Calculated properties

zinc-blende ZnS [F-43m], neutral H interstitial, 32-atom cell / vdW-DF-cx / calculated widest gap near the Fermi level: 1.839 eV / calculated gap between filled and empty levels: 0.000 eV; vs measured: undoped ZnS (sphalerite, F-43m): band gap = 3.6 eV (at Γ)
CdSbS$_2$Br [C2/m, monoclinic], Se at the Br position, 16.7% Se / HSE06 / calculated widest gap near the Fermi level: 2.146 eV / calculated gap between filled and empty levels: 0.000 eV / net spin moment of the cell: 1 μB / largest spin moment on one atom: 0.117 μB
LuScSi2O7 [C2], neutral O vacancy (site 3 of 4), 33-atom cell / HSE06 / calculated widest gap near the Fermi level: 5.494 eV / calculated gap between filled and empty levels: 5.494 eV
ordered Cd$_{0.5}$Zn$_{0.5}$S$_{0.75}$Se$_{0.25}$ [Pm, monoclinic], neutral S vacancy (site 3 of 3), 32-atom cell / PBEsol / calculated widest gap near the Fermi level: 1.682 eV / calculated gap between filled and empty levels: 1.682 eV
WMo3S5Se3 [Cm], neutral Se-on-S antisite (site 4 of 5), 24-atom cell / HSE06@PBE / calculated widest gap near the Fermi level: 1.214 eV / calculated gap between filled and empty levels: 1.214 eV
Ge3SiO8 [P2/m] / r²SCAN+D3(BJ)-ATM / calculated widest gap near the Fermi level: 3.174 eV / calculated gap between filled and empty levels: 3.174 eV
wurtzite AlN, Mg at the Al position, 1 in 18 / SCAN / calculated widest gap near the Fermi level: 4.574 eV / calculated gap between filled and empty levels: 0.000 eV; vs measured: undoped AlN (hexagonal, P63mc): band gap = 6.0 eV
alpha-BeCl$_2$, Se at the Cl position, 12.5% Se / r²SCAN+D3(BJ) / calculated widest gap near the Fermi level: 4.317 eV / calculated gap between filled and empty levels: 1.435 eV
Ga$_3$Al$_3$As$_5$Sb [P3m1, trigonal] / HSEsol / calculated widest gap near the Fermi level: 0.483 eV / calculated gap between filled and empty levels: 0.483 eV
ZrSnHf$_2$Si$_4$O$_{16}$ [Immm, orthorhombic], neutral O vacancy (site 2 of 5), 24-atom cell / PBE / calculated widest gap near the Fermi level: 1.472 eV / calculated gap between filled and empty levels: 0.862 eV
ordered Cd$_{0.5}$Zn$_{0.5}$Se$_{0.5}$Te$_{0.5}$ [Cm, monoclinic], under +2.25% of biaxial strain in the (11-20) plane (on the ordered crystal's own axes) / PBEsol / calculated widest gap near the Fermi level: 0.308 eV / calculated gap between filled and empty levels: 0.308 eV
ordered Si$_{2.5}$Ge$_{0.5}$N$_4$ [Pm, monoclinic], neutral Si self-interstitial, 28-atom cell / HSE06@PBE / calculated widest gap near the Fermi level: 2.005 eV / calculated gap between filled and empty levels: 1.919 eV
hexagonal Y$_2$O$_3$ [P$\bar{3}$m1, trigonal], neutral Y self-interstitial, 30-atom cell / PBE / calculated widest gap near the Fermi level: 3.268 eV / calculated gap between filled and empty levels: 0.000 eV; vs measured: undoped Y2O3 (Ia-3): band gap = 5.6 eV (approximate)
ordered MgS$_{0.5}$Se$_{0.5}$ [P$\bar{4}$m2, tetragonal] / HSE06@PBE / calculated widest gap near the Fermi level: 3.779 eV / calculated gap between filled and empty levels: 3.779 eV
ordered SnGe$_{1.5}$Si$_{0.5}$N$_4$ [Pm, monoclinic] / PBE / calculated widest gap near the Fermi level: 1.181 eV / calculated gap between filled and empty levels: 1.181 eV
GaAl5As6 [Cm], S substituting for As (site 1 of 6), 1 in 18 / MS2 / calculated widest gap near the Fermi level: 1.795 eV / calculated gap between filled and empty levels: 0.000 eV
ordered Y$_2$In$_{0.5}$Al$_{0.5}$N$_3$ [P3m1, trigonal] / PBEsol / calculated widest gap near the Fermi level: 0.690 eV / calculated gap between filled and empty levels: 0.690 eV
Sb₂SeSTe [P2/m, #10], Al_{Sb} (next to 2 S, 1 Se and 3 Te), 1 of 16 replaced / r²SCANh / calculated widest gap near the Fermi level: 1.242 eV / calculated gap between filled and empty levels: 1.242 eV
ordered AlAs$_{0.25}$Sb$_{0.5}$P$_{0.25}$ [Pm, monoclinic], neutral As antisite on the P site, 32-atom cell / HSE06@PBE / calculated widest gap near the Fermi level: 1.143 eV / calculated gap between filled and empty levels: 1.143 eV
ScAlO$_3$ [R3c, rhombohedral], neutral Al vacancy, 40-atom cell / HSE03 / calculated widest gap near the Fermi level: 4.659 eV / calculated gap between filled and empty levels: 0.948 eV / net spin moment of the cell: 3 μB / largest spin moment on one atom: 0.529 μB
ScSi$_2$NbO$_8$ [I$\bar{4}$m2, tetragonal], Ta at the Nb position, 1 in 4 / LDA / calculated widest gap near the Fermi level: 2.865 eV / calculated gap between filled and empty levels: 2.865 eV
Mg$_2$ZnO$_3$ [P$\bar{3}$m1, trigonal], neutral Zn antisite on the Mg site, 24-atom cell / HSE06@PBE / calculated widest gap near the Fermi level: 4.588 eV / calculated gap between filled and empty levels: 4.588 eV
ordered Ca$_{0.5}$Sr$_{0.5}$F$_2$ [R$\bar{3}$m, rhombohedral] / HSE06@PBE / calculated widest gap near the Fermi level: 9.128 eV / calculated gap between filled and empty levels: 9.128 eV
In2Ga3AlN6 [P3m1] / HSE06@PBE / calculated widest gap near the Fermi level: 1.527 eV / calculated gap between filled and empty levels: 1.527 eV